Calculated properties

| Compound | Case | Functional | Remark | Result |
|---|---|---|---|---|
| amorphous SiO2 with 4.1 OH/nm² | triisobutylaluminium adsorbed on a full inhibitor layer of (dimethylamino)trimethylsilane (bound by SiMe3(NMe2) + H* → SiC3H9* + C2H7N; 2.8 per nm²), less one molecule per cell,, 1.45 nm² supercell, gas pressure 10 Pa | transition-state theory on ωB97M-V//r²SCAN+rVV10 | not checked against measurements; one patch of a glass that a learned potential made; the slab has a lower form; with estimated vibrations | log₁₀ of the equilibrium fractional surface coverage of the undissociated molecule at 250 °C, reactions excluded -5.4 |
| amorphous Si3N4 with 4.3 NH2 and 4.3 NH per 100 Å² of surface | tricarbonyl(trimethylenemethane)ruthenium adsorbed on a full inhibitor layer of octylphosphonic acid (bound by OctPO3H2 + NH2* → PC8H18O3* + NH3; 4.3 per nm²), less one molecule per cell,, lateral cell area: 1.16 nm² | r²SCAN+rVV10 | energies may be too low, as the slab itself rearranged; one patch of a glass that a learned potential made; the reference layer relaxed to a lower form; the slab has a lower form | closest H···H contact between the adsorbed molecule and the inhibitor layer 2.16 Å; vertical distance of the precursor's Ru above the undisturbed layer's highest heavy atom 0.1 Å; sum of the Bader net atomic charges over the adsorbed molecule -0.02 e |
| pristine W(110) | reaction WOCl4 → WOCl4* (between the inhibitors) at a full inhibitor layer of butanethiol (bound by BuSH → C4H9S* + ½ H2; 6.1 per nm²), less one molecule per cell,, lateral cell area: 1.48 nm² | r²SCAN+rVV10 | not checked against measurements; a lower path may exist; its electronic state is in doubt; the adsorbed precursor is ionized, so this holds only at about one per cell; the inhibitors move aside, over an unknown barrier; the reference layer relaxed to a lower form; the top may be a constrained point on the way into the layer | reaction barrier from the adsorbed state 0.35 eV |
| pristine Ru(0001) | dicobalt hexacarbonyl tert-butylacetylene adsorbed on a full inhibitor layer of butanethiol (bound by BuSH → C4H9S* + ½ H2; 5.7 per nm²), lateral cell area: 1.57 nm² | r²SCAN+rVV10 | not checked against measurements | molecular adsorption energy (negative if bound) -0.67 eV |
| NH2/H-terminated Si(100)-(2×1) (one of each per dimer, all NH2 on the same side of the dimer row) | reaction Si-H* + MoCl5 → Si-Cl* + MoHCl4, lateral cell area: 1.18 nm² | rev-vdW-DF2//r²SCAN+rVV10 | not checked against measurements | reaction energy from the separated reactants to the adsorbed products -0.80 eV; overall reaction energy, separated reactants to separated products -0.25 eV; desorption energy of the gaseous by-product 0.55 eV |
| wurtzite-phase ZnO(0001) hydroxylated to a coverage of 5.6 bridge-bonded OH per nm² | reaction [C6H6N]* + MoCl5 → Cl* + [C6H6N]MoCl4 at a full inhibitor layer of aniline (bound by aniline + OH* → C6H6N* + H2O; 4.9 per nm²), less one molecule per cell,, 1.44 nm² supercell, gas pressure 10 Pa | transition-state theory on rev-vdW-DF2//r²SCAN+rVV10 | not checked against measurements; from a constrained structure, not a true saddle; in the adsorbed product the ligand only bridges to the surface; its electronic state is in doubt; other bonds change too; the polar slab has an unscreened field; the reference layer relaxed to a lower form; with estimated vibrations | common logarithm of the rate coefficient for the reverse process (per second) at 400 °C -5.3 |
| amorphous TiO2 with 4.1 OH/nm² | TiCl4 adsorbed on a full inhibitor layer of (dimethylamino)trimethylsilane (bound by SiMe3(NMe2) + H* → SiC3H9* + C2H7N; 3.4 per nm²), less one molecule per cell,, lateral cell area: 1.46 nm² | transition-state theory on HSE06-D3(BJ)//r²SCAN+rVV10 | not checked against measurements; it binds more strongly between the inhibitors; one patch of a glass that a learned potential made; rates may be too high at low temperature; with estimated vibrations | Arrhenius E_des for intact molecular desorption at 250 °C 1.24 eV; log10(k_des/s⁻¹) for molecular desorption at 150 °C 3.3; log10(k_des/s⁻¹) for molecular desorption at 250 °C 6.1; log10(k_des/s⁻¹) for molecular desorption at 350 °C 8.0 |
| amorphous Al2O3 with a surface F density of 7.2 nm⁻² | reaction Hf(MeCp)2Me(OMe) → Hf(MeCp)2(OMe)* + Me* (Hf(MeCp)2Me(OMe) = methoxo(methyl)bis(methylcyclopentadienyl)hafnium), lateral cell area: 2.22 nm² | ωB97M-V//r²SCAN+rVV10 | r2SCAN+rVV10 missed its lab check on barriers; a lower path may exist; a structure isn't fully relaxed; one patch of a glass that a learned potential made; the slab has a lower form | reaction barrier from the adsorbed state 1.85 eV; ΔE‡ relative to the separated reactants -0.53 eV |